Computed values

At the optB88-vdW level, zircon-type scandium vanadate shows a heat of formation of -3.24 eV per atom.
According to rSCAN, HfIrAu2 (P4/mmm, tetragonal) has a heat of formation of -0.39 eV per atom.
At the HSE06 hybrid DFT level, SbGaPAs (R3m) shows a heat of formation of -0.01 eV per atom.
At the r2SCAN meta-GGA level, Rb2TaNbO6 (R3m) shows a heat of formation of -2.80 eV per atom.
At the HSE06 hybrid DFT level, CuCo5 (P-62m) shows a heat of formation of 0.04 eV per atom.
At the DFT (PBEsol) level, Ga2PSb (Pmc2_1, orthorhombic) shows a heat of formation of -0.21 eV per atom.
According to DFT (PBEsol), FrIrF6 (R-3) has a heat of formation of -1.94 eV per atom.
At the DFT (PBEsol) level, Ta2Si3C4Ge (I-4m2, tetragonal) shows a heat of formation of 0.26 eV per atom.
At the r2SCAN+SOC level, NbZr3Ti2N6 (P-3m1, trigonal) shows a heat of formation of -1.77 eV per atom.
According to MACE-MPA-0 (machine-learned potential), B2Al5As4Sb3 (R3m, rhombohedral) has a heat of formation of -0.03 eV per atom.
According to HSE06 hybrid DFT, MgAl8 (I4/mmm) has a heat of formation of 0.01 eV per atom.
At the SOGGA level, BaAl2AgSi (I4mm) shows a heat of formation of -0.34 eV per atom.
According to optB86b-vdW, Al2ZnGeO6 (R3, rhombohedral) has a heat of formation of -2.51 eV per atom.
According to MS-PBEl, CaZn2Al2 (I4/mmm, tetragonal) (remark: doubtful: it includes the strain energy of another functional's geometry) has a heat of formation of -0.28 eV per atom.
At the HSE06+D3(BJ) level, ZnBiCl (Cmcm) shows a heat of formation of -0.52 eV per atom.
At the DFT (PBEsol) level, Rh3CoGa2 (P2/m, monoclinic) (remark: doubtful: it relaxed to a cell whose proportions differ from the given one's by over 8%) shows a heat of formation of -0.42 eV per atom.
According to revTPSS, In5P4As (Imm2, orthorhombic) (remark: doubtful: it includes the strain energy of another functional's geometry) has a heat of formation of -0.16 eV per atom.
According to mBEEF, LaPdAuAg (R3m, rhombohedral) has a heat of formation of -0.66 eV per atom.
According to MACE-MPA-0 (machine-learned potential), Zr4CB3 (P2/m) has a heat of formation of -0.47 eV per atom.
At the r2SCAN meta-GGA level, LaZr3 (Cmmm) shows a heat of formation of 0.20 eV per atom.
At the DFT (PBEsol) level, Tl3ClBr2 (Immm, orthorhombic) shows a heat of formation of -0.91 eV per atom.
At the DFT-LDA level, HgMg3S4 (R3m, rhombohedral) (remark: doubtful: it includes the strain energy of another functional's geometry) shows a heat of formation of -1.19 eV per atom.
According to N12, MoRh6Sn (P4/mmm, tetragonal) has a heat of formation of -0.33 eV per atom.
According to HSE06 hybrid DFT, W2AlC (P6_3/mmc, hexagonal) has a heat of formation of 0.03 eV per atom.